{"formula": "isolated Mo adatom on a pseudomorphic Ir monolayer on Cu(111)", "xc": "r2SCAN+rVV10", "remark": "the added element's arrangement is assumed", "energy change on exchange with a surface atom [eV]": 0.208}
{"formula": "single Mo adatom on W(110) with 0.25 ML Ni substituted into the top layer", "xc": "r2SCAN+rVV10", "remark": "the added element's arrangement is assumed", "energy change on exchange with a surface atom [eV]": -1.002}
{"formula": "single Cu adatom on Ta(110) with 0.25 ML Sn substituted into the top layer", "xc": "r2SCAN+rVV10", "remark": "the added element's arrangement is assumed", "energy change on exchange with a surface atom [eV]": 0.110}
{"formula": "one adsorbed Cu atom on an Rh(110) substrate", "xc": "PBEsol", "energy change on exchange with a surface atom [eV]": 0.479}
{"formula": "a single Ru adatom on Co(0001) with In in a quarter of its top layer", "xc": "RPBE", "remark": "the adatom is metastable, as it's lower once it enters or rearranges the surface; the added element's arrangement is assumed", "energy change on exchange with a surface atom [eV]": 0.003}
{"formula": "a single Cu adatom on one layer of pseudomorphic Ni on Ru(0001)", "xc": "PBEsol", "remark": "the added element's arrangement is assumed", "energy change on exchange with a surface atom [eV]": 0.386}
{"formula": "a single Co adatom on Ir(100)", "xc": "r2SCAN+rVV10", "energy change on exchange with a surface atom [eV]": 0.818}
{"formula": "isolated Ru adatom on a pseudomorphic Ag monolayer on Mo(110)", "xc": "r2SCAN+rVV10", "remark": "the clean slab's structure differs between functionals; the added element's arrangement is assumed", "energy change on exchange with a surface atom [eV]": -2.901}
{"formula": "one adsorbed Cu atom on an Al(111) substrate", "xc": "r2SCAN+rVV10", "energy change on exchange with a surface atom [eV]": -0.345}
{"formula": "one adsorbed Mo atom on an Zr(0001) substrate", "xc": "PBEsol", "remark": "functionals disagree on its spin", "energy change on exchange with a surface atom [eV]": -1.209}
{"formula": "a single Mo adatom on Au(111)", "xc": "r2SCAN+rVV10", "energy change on exchange with a surface atom [eV]": -1.250}
{"formula": "one adsorbed Cu atom on an Pd(110) substrate", "xc": "PBEsol", "energy change on exchange with a surface atom [eV]": 0.028}
{"formula": "one adsorbed Ru atom on an Ag(100) substrate", "xc": "r2SCAN+rVV10", "energy change on exchange with a surface atom [eV]": -0.723}